{"compound": "Ca2MgIr4Ge3", "space_group": "P-4m2", "method": "r2SCAN meta-GGA", "3d-projected local density of states at the Fermi level per eV per calcium atom": 0.22, "5d-projected local density of states at the Fermi level per eV per iridium atom": 0.35, "4s-projected local density of states at the Fermi level per eV per germanium atom": 0.054, "4p-projected local density of states at the Fermi level per eV per germanium atom": 0.27}
{"compound": "Y2Ta3Ge4", "space_group": "P21/c", "method": "r2SCAN meta-GGA", "4d-projected local density of states at the Fermi level per eV per yttrium atom": 0.46, "5d-projected local density of states at the Fermi level per eV per tantalum atom": 0.75, "4s-projected local density of states at the Fermi level per eV per germanium atom": 0.007, "4p-projected local density of states at the Fermi level per eV per germanium atom": 0.11}
{"compound": "CaSn2Bi", "space_group": "P4/mmm", "method": "r2SCAN+rVV10", "3d-projected local density of states at the Fermi level per eV per calcium atom": 0.35, "5s-projected local density of states at the Fermi level per eV per tin atom": 0.075, "5p-projected local density of states at the Fermi level per eV per tin atom": 0.61, "6s-projected local density of states at the Fermi level per eV per bismuth atom": 0.068, "6p-projected local density of states at the Fermi level per eV per bismuth atom": 0.37}
{"compound": "Ca6Cu2N", "space_group": "P21/c", "method": "r2SCAN meta-GGA", "3d-projected local density of states at the Fermi level per eV per calcium atom": 0.38, "3d-projected local density of states at the Fermi level per eV per copper atom": 0.030, "2p-projected local density of states at the Fermi level per eV per nitrogen atom": 0.095}
{"compound": "Ag4Au4Bi", "space_group": "I4/mmm", "method": "r2SCAN meta-GGA", "4d-projected local density of states at the Fermi level per eV per silver atom": 0.048, "5d-projected local density of states at the Fermi level per eV per gold atom": 0.080, "6s-projected local density of states at the Fermi level per eV per bismuth atom": 0.051, "6p-projected local density of states at the Fermi level per eV per bismuth atom": 0.57}
{"compound": "Y3RhIr2InSn2", "space_group": "Amm2", "method": "r2SCAN meta-GGA", "5p-projected local density of states at the Fermi level per eV per tin atom": 0.62}
{"compound": "La2CoPt3Si4", "space_group": "P-4m2", "method": "r2SCAN meta-GGA", "5d-projected local density of states at the Fermi level per eV per lanthanum atom": 0.60, "4f-projected local density of states at the Fermi level per eV per lanthanum atom": 0.077, "3d-projected local density of states at the Fermi level per eV per cobalt atom": 0.59, "5d-projected local density of states at the Fermi level per eV per platinum atom": 0.19, "3p-projected local density of states at the Fermi level per eV per silicon atom": 0.31}
{"compound": "V4GaSiN2", "space_group": "P-6m2", "method": "r2SCAN meta-GGA", "3d-projected local density of states at the Fermi level per eV per vanadium atom": 1.22, "4s-projected local density of states at the Fermi level per eV per gallium atom": 0.033, "4p-projected local density of states at the Fermi level per eV per gallium atom": 0.11, "3p-projected local density of states at the Fermi level per eV per silicon atom": 0.17, "2p-projected local density of states at the Fermi level per eV per nitrogen atom": 0.11}